DFT results

Calculations on HgMn6Se7 (I-4m2) with PBEsol yield an electronic density of states near the Fermi level (within about 0.4 eV) of 0.434 states/eV per atom, a near-EF spin polarization of -52.01 % and a maximum local spin moment of 4.300 Bohr magnetons.

Calculations on Al₂GaLa₂Sn (Ama2, no. 40) with r2SCAN yield an electronic density of states near the Fermi level (within about 0.4 eV) of 0.399 states/eV per atom and a configurational energy relative to the ordered P6̄m2 structure containing 25% unlike pairs of -25.95 meV per atom.

Calculations on Au₂Ba₂CdMg₄Zn (P4mm, no. 99) with r2SCAN+rVV10 (remark: doubtful) yield an electronic density of states near the Fermi level (within about 0.4 eV) of 0.559 states/eV per atom.

With HISS, we obtain for CoFeGeRu (R3m, no. 160) an electronic density of states near the Fermi level (within about 0.4 eV) of 0.155 states/eV per atom, a near-EF spin polarization of 95.80 % and a maximum local spin moment of 3.399 Bohr magnetons.

With BEEF-vdW, we obtain for CsFeMnO₆ (P3̄1m, no. 162) (cell parameters taken from CsMnOsO₆) an electronic density of states near the Fermi level (within about 0.4 eV) of 0.515 states/eV per atom, a near-EF spin polarization of 51.73 % and a maximum local spin moment of 1.865 Bohr magnetons.

With r2SCAN, we obtain for violet tungsten oxide (P2/m, no. 10) an electronic density of states near the Fermi level (within about 0.4 eV) of 0.189 states/eV per atom.

Calculations on Bi₂HgSn (P4₂/mmc, no. 131) with LDA yield an electronic density of states near the Fermi level (within about 0.4 eV) of 0.537 states/eV per atom.

Calculations on NbS₆SnZr (P3̄1c, no. 163) with HSE06+D3(BJ) yield an electronic density of states near the Fermi level (within about 0.4 eV) of 0.188 states/eV per atom.